First-principles data

compound & symmetry & system & theory & remark & axial ⁹¹Zr hyperfine coupling b (A∥ = a + 2b) [MHz] \\
\hline
monoclinic ZrO$_2$ & P2$_1$/c & $\mathrm{Al_{Zr}}$–$\mathrm{Hf_{Zr}}$ complex, charge 0, spin 1/2, about C1 symmetry, nucleus: Zr with 7 O at 2.03 to 2.33 Å, 2.33 Å from the atom with the most spin & HSE06 hybrid DFT & a lower, rearranged state exists; the isotropic part lacks core polarization & 0.63 \\